[AM05] AgSbTe2 (Fd-3m), Cl substituting for Te, 12.5% Cl: calculated E_LUMO − E_HOMO = 0.000 eV
[r2SCAN] double perovskite Ba₂CdWO₆ (Fm3̄m, No. 225), lithium atom occupying a cadmium lattice site, 1 in 4: lattice parameter along the a axis = 8.325 Å, mean dopant-site bond length (CN = 6) = 2.242 Å, relative variation of the volume per atom = -1.354 %
[SG4] Mg₃LaRh₈ (Cm, No. 8), neutral magnesium-on-rhodium antisite defect (site 4 of 4), 36-atom cell: average DOS within approximately ±0.4 eV of the Fermi level = 0.873 states/eV per atom
[r2SCAN] VPd₂, (100) slab, about 12 Å thick, with Ni for the outermost Pd: vacuum work function = 4.4 eV
[r2SCAN] Ta2Ni3 (P4/nmm), (110) surface, 4.4 Å film: vacuum work function = 4.6 eV
[N12] Co₂Ni₃As₂, (010) slab, about 11 Å thick (on the ordered crystal's own axes): average DOS within approximately ±0.2 eV of the Fermi level = 1.012 states/eV per atom, DOS spin polarization near EF = -24.46 %, largest local magnetic moment (spin contribution) = 1.105 μ_B
[PBEsol] Ca2IrSn8 (P4/mmm): average DOS within approximately ±0.4 eV of the Fermi level = 0.385 states/eV per atom
[PBEsol] Na2LaSbTeS3 (Pm): aggregate shear-wave velocity VS = 2.195 km s⁻¹, Debye temperature from elastic constants = 246.6 K
[r²SCAN+D3(BJ)-ATM] (110) Mg₂ZnN₂ surface (I4/mmm, No. 139), 11.1 Å film: E_vac − E_VBM = 4.5 eV
[PBEsol] V2Cr3 (I4/mmm), neutral V-on-Cr antisite (14-fold site), 25-atom cell: average DOS within approximately ±0.4 eV of the Fermi level = 0.840 states/eV per atom
[r2SCAN] Y₄SiPTe₂ (P2/m, No. 10), arsenic atom occupying a silicon lattice site, 1 in 4: energy of substitution = -1.8 eV
[PBEsol] CuHgInTe₃ (Cm, No. 8): GH = 18.01 GPa, VRH Young's modulus = 47.96 GPa, Poisson's ratio (Voigt–Reuss–Hill average) = 0.331, longitudinal wave velocity of the polycrystalline aggregate = 3.247 km s⁻¹, aggregate shear-wave velocity VS = 1.631 km s⁻¹, Debye temperature from elastic constants = 173.1 K